{"formula": "Ti4SnN2Se", "sg": "P-6m2", "xc": "r²SCAN", "states at Fermi level with spin-orbit coupling [per eV per atom]": 0.53}
{"formula": "YAg₂SnSe₄", "sg": "P2/m", "xc": "r²SCAN", "states at Fermi level with spin-orbit coupling [per eV per atom]": 0.16}
{"formula": "YAu₂Zn₃", "sg": "P6/mmm", "xc": "r²SCAN", "states at Fermi level with spin-orbit coupling [per eV per atom]": 0.38}
{"formula": "CsIrO₃", "sg": "P6₃/mmc", "xc": "r²SCAN", "states at Fermi level with spin-orbit coupling [per eV per atom]": 0.53}
{"formula": "Na₆Au₇Cd₁₆", "sg": "Fm3̄m", "xc": "r²SCAN", "states at Fermi level with spin-orbit coupling [per eV per atom]": 0.34}
{"formula": "Pd₈Sn₂Te", "sg": "I4/mmm", "xc": "r²SCAN", "states at Fermi level with spin-orbit coupling [per eV per atom]": 0.40}
{"formula": "SnP4", "sg": "P21/c", "xc": "r²SCAN", "states at Fermi level with spin-orbit coupling [per eV per atom]": 0.18}
{"formula": "TlNiMnSe₃", "sg": "P2₁/m", "xc": "r²SCAN", "states at Fermi level with spin-orbit coupling [per eV per atom]": 0.45}
{"formula": "CaAc2Si2", "sg": "P4/mbm", "xc": "r²SCAN", "states at Fermi level with spin-orbit coupling [per eV per atom]": 0.26}
{"formula": "Y₃Au₂Ga₇", "sg": "Cmmm", "xc": "r²SCAN", "states at Fermi level with spin-orbit coupling [per eV per atom]": 0.40}
{"formula": "Ta₄SiC₂P", "sg": "P6̄m2", "xc": "r²SCAN", "states at Fermi level with spin-orbit coupling [per eV per atom]": 0.26, "cohesive energy with spin-orbit coupling [eV/atom]": 7.37}
{"formula": "Ti₂RhIr₅", "sg": "Pbam", "xc": "r²SCAN", "states at Fermi level with spin-orbit coupling [per eV per atom]": 0.70, "cohesive energy with spin-orbit coupling [eV/atom]": 6.58}
{"formula": "Ni₃Pt", "sg": "P4/mmm", "xc": "r²SCAN", "states at Fermi level with spin-orbit coupling [per eV per atom]": 1.32, "cohesive energy with spin-orbit coupling [eV/atom]": 4.73}
{"formula": "Nb₃Sb₂S₆", "sg": "P6₃/mcm", "xc": "r²SCAN", "states at Fermi level with spin-orbit coupling [per eV per atom]": 0.39}
{"formula": "Ba2GaBi3", "sg": "Pmm2", "xc": "r²SCAN+rVV10", "states at Fermi level with spin-orbit coupling [per eV per atom]": 0.54}
{"formula": "Sc₃Pt₂Zn", "sg": "P3̄m1", "xc": "r²SCAN", "states at Fermi level with spin-orbit coupling [per eV per atom]": 0.58, "cohesive energy with spin-orbit coupling [eV/atom]": 5.00}
{"formula": "HfZrB₃", "sg": "Cmcm", "xc": "r²SCAN", "states at Fermi level with spin-orbit coupling [per eV per atom]": 0.23, "cohesive energy with spin-orbit coupling [eV/atom]": 6.99}
{"formula": "BaPt3GeP", "sg": "Cmcm", "xc": "r²SCAN", "states at Fermi level with spin-orbit coupling [per eV per atom]": 0.34}
{"formula": "HfZrPtCu", "sg": "Amm2", "xc": "r²SCAN", "states at Fermi level with spin-orbit coupling [per eV per atom]": 0.70, "cohesive energy with spin-orbit coupling [eV/atom]": 5.84}
{"formula": "Zr₁₀IrSb₅", "sg": "I422", "xc": "r²SCAN", "states at Fermi level with spin-orbit coupling [per eV per atom]": 0.70}
{"formula": "Hf₅Sn₃O", "sg": "P6₃/mcm", "xc": "r²SCAN", "states at Fermi level with spin-orbit coupling [per eV per atom]": 0.48}
{"formula": "Y₂Ir₅Ga₄", "sg": "Fmmm", "xc": "r²SCAN", "states at Fermi level with spin-orbit coupling [per eV per atom]": 0.55}
{"formula": "WFe₂Pt", "sg": "P4/mmm", "xc": "r²SCAN", "states at Fermi level with spin-orbit coupling [per eV per atom]": 0.61, "cohesive energy with spin-orbit coupling [eV/atom]": 5.48}
{"formula": "Nb₂MoTe₄Se₂", "sg": "R3m", "xc": "r²SCAN+rVV10", "states at Fermi level with spin-orbit coupling [per eV per atom]": 0.36}
{"formula": "BaNiAuSn2", "sg": "P4/nmm", "xc": "r²SCAN", "states at Fermi level with spin-orbit coupling [per eV per atom]": 0.51}
{"formula": "AmVS₃", "sg": "Pnma", "xc": "r²SCAN", "states at Fermi level with spin-orbit coupling [per eV per atom]": 0.88}
{"formula": "Ba₂Ag₃Zn₄Sn", "sg": "P4̄m2", "xc": "r²SCAN", "states at Fermi level with spin-orbit coupling [per eV per atom]": 0.48}
{"formula": "Pt₂Ag₄Au₃", "sg": "C2/m", "xc": "r²SCAN", "states at Fermi level with spin-orbit coupling [per eV per atom]": 0.34}
{"formula": "ordered Ta₀.₅Nb₀.₅Ir", "sg": "P4/mmm", "xc": "r²SCAN", "states at Fermi level with spin-orbit coupling [per eV per atom]": 0.74, "cohesive energy with spin-orbit coupling [eV/atom]": 7.28}
{"formula": "RuAuZn₂", "sg": "P4/mmm", "xc": "r²SCAN", "states at Fermi level with spin-orbit coupling [per eV per atom]": 0.58}
{"formula": "Sc₂NiAuC", "sg": "P4/mmm", "xc": "r²SCAN", "states at Fermi level with spin-orbit coupling [per eV per atom]": 0.59}
{"formula": "Y₂Pd₃AuSi₄", "sg": "P4̄m2", "xc": "r²SCAN", "states at Fermi level with spin-orbit coupling [per eV per atom]": 0.36}